compound; space group; functional; result; measured
Ti2MoAl; P4/mmm; r2SCAN; net magnetization 0.00 μB/atom; -
Mo3Se4Zn; P1; r2SCAN; "crystal density 6.88 g cm⁻³; energy above the convex hull of competing phases 53 meV/atom; E_coh per atom 4.14 eV per atom"; -
Fe2Y; P63/mmc; PBE; "highest magnetic moment on any atom 2.04 μB; Js 0.79 T; magnitude of the spin polarization at the Fermi level 34 %; energy change from FM to the most stable non-FM ordering 48 meV per magnetic atom"; "Fe2Y (Fd-3m): saturation moment per atom = 0.967 μB (0 K); Fe2Y (MgCu2 type, Fd-3m): ordered moment = 1.77 μB (for Fe)"
AuKS2; C2/m; r2SCAN; cell volume per atom 27.9 Å^3/atom; -